{"compound": "K2MgCl4", "space_group": "I4/mmm", "method": "r2SCAN+rVV10", "E_form [eV atom⁻¹]": -2.3}
{"compound": "Hf2Ta2NbC5", "space_group": "R3m, #160", "method": "r²SCAN", "E_form [eV atom⁻¹]": -0.9}
{"compound": "La3Si2O7Cl3", "space_group": "P21", "method": "r²SCAN", "E_form [eV atom⁻¹]": -3.3}
{"compound": "YCo2Ge2", "space_group": "I4/mmm, #139", "system": "spin polarisation off", "method": "r²SCAN", "average volume per atom [A^3/atom]": 16}
{"compound": "NaGaP", "space_group": "C2/m", "method": "r²SCAN", "magnetic moment per atom [μB per atom]": 0.0}
{"compound": "Be8Sn8BiAs12P3", "space_group": "C2", "system": "(221) surface", "method": "r²SCAN", "remark": "may be polar", "surface formation energy [J/m2]": 0.8}
{"compound": "Sn24Ge7O37(SeO3)", "space_group": "P1, #1", "method": "r2SCANh", "calculated electronic band gap [eV]": 2.6}
{"compound": "Ga4GeSb2Se", "space_group": "I-4", "system": "(112) surface", "method": "r2SCAN+rVV10", "remark": "may be polar", "surface formation energy [J/m2]": 0.8}